When CMn₃Zn (Pm3̄m) is calculated with LAK, the magnetic moment is 1.83 μB/atom. Experiment gives CMn3Zn (Pm-3m) a saturation moment per atom of 0.942 μB (cubic perovskite, ferromagnetic cubic phase, extrapolated from 231 K).
When Sc3In2GaN6 (C2/m) is calculated with CHGNet 0.3.0+D3(BJ) (machine-learned potential), the volume is 11.4 Å³/atom.
When SnSi11 (R3) is calculated with PET-OMat-S (machine-learned potential), the formation energy is 0.05 eV/atom.
We ran PBEsol on N₄Sn₃ (I4̄3d) (remark: without LO-TO splitting) and found that its highest zone-center phonon is 699 cm-1.
When MoN (F4̄3m) is calculated with r2SCAN, the density of states within about 0.2 eV of the Fermi level is 1.008 states/eV per atom and the mean Fermi velocity is 3.971 10⁵ m/s.
We ran PBEsol on 9R Li and found that its density of states within about 0.4 eV of the Fermi level is 0.472 states/eV per atom, its shear modulus (Hill average) is 4.58 GPa, its Young's modulus (Hill average) is 12.38 GPa, its elastic constant C11 is 20.30 GPa, its elastic constant C12 is 14.41 GPa and its elastic constant C13 is 6.27 GPa. In experiments on Li (bcc, Im-3m), the shear modulus is 4.3 GPa. In experiments on Li (phase not stated), the Young's modulus is 11.5 GPa (83 K, low reliability).
We ran rVV10 on Ge₂SbScTe₅ (P3m1) and found that its calculated smallest direct gap is 0.466 eV.
When Ge₃Sn (P3m1) is calculated with PBE, the density is 5.197 g/cm³, the mean distance to the nearest neighbour is 2.561 Å, the lattice constant a is 4.229 Å, the lattice constant c is 13.89 Å and the mean distance from the Sn site to its 4 nearest neighbours is 2.641 Å.